triclinic KCsH2O2 (space group #1) by DFT (PBEsol) (remark: doubtful: the cell and its end members may not have kept one structure) => mixing energy relative to CsHO and KHO in the Cmc21 structure 22.63 meV atom⁻¹